{"formula": "rhombohedral KUF6", "sg": "R-3", "xc": "HSE", "calculated band gap Eg [eV]": 4.3}
{"formula": "tetragonal Pd10InHgSe2", "sg": "I4/mmm", "xc": "r²SCAN", "a [angstrom]": 5.734, "lattice parameter c [angstrom]": 14.16, "mass per unit volume [g/cm3]": 10.97, "mean nearest-neighbour (NN) spacing [angstrom]": 2.632, "distance from palladium to the closest atom in its first coordination shell [angstrom]": 2.546}
{"formula": "Fe6Al2O", "sg": "Fm-3m", "case": "spins 120° order", "xc": "AM05", "maximum atom-resolved spin moment [μ_B]": 0.918, "energy relative to the FM-initialized state [meV per Fe atom]": 33.17}
{"formula": "C14H4Se12", "sg": "P-1", "case": "on the lattice of C14H4S12", "xc": "HSE06+D3(BJ)", "calculated band gap Eg [eV]": 1.2}
{"formula": "Ti8NiHg3", "sg": "P4/mmm", "xc": "GGA-PBEsol", "remark": "without LO-TO splitting", "maximum zone-center phonon frequency (no LO-TO splitting) [cm^-1]": 297}
{"formula": "orthorhombic In4GaP4Sb", "sg": "Imm2", "xc": "GGA-PBEsol", "average volume per atom [A^3/atom]": 26}
{"formula": "tetragonal Ti4AlN4", "sg": "I4/m", "xc": "GFN1-xTB (tight binding)", "isotropic shear modulus μ (Hill approximation) [GPa]": 90.22, "Hill-averaged Young's modulus [GPa]": 235.5, "elastic constant C11 [GPa]": 331.8, "elastic constant C12 [GPa]": 132.3, "elastic constant C13 [GPa]": 127.3, "elastic constant C33 [GPa]": 375.4}
{"formula": "triclinic AgSb2Br12", "sg": "P-1", "xc": "HSE06+D3(BJ)", "average DOS within approximately ±0.4 eV of the Fermi level [states/eV per atom]": 0.200}
{"formula": "trigonal Ba3HfMn2O9", "sg": "P-3m1", "case": "strained +1.5% in shear between [0001] and [11-20]", "xc": "r²SCAN", "remark": "doubtful", "electron effective mass m* [m_0]": 0.61}
{"formula": "rhombohedral Cu3Se2", "sg": "R32", "case": "4 GPa", "xc": "r²SCAN", "average DOS within approximately ±0.2 eV of the Fermi level [states/eV per atom]": 0.814}
{"formula": "trigonal Ni4Cu5Al3", "sg": "P3m1", "xc": "GGA-PBEsol", "ΔEf [eV per atom]": -0.3}
{"formula": "orthorhombic MgPb2", "sg": "Pnma", "xc": "LDA", "calculated band gap Eg [eV]": 0.0}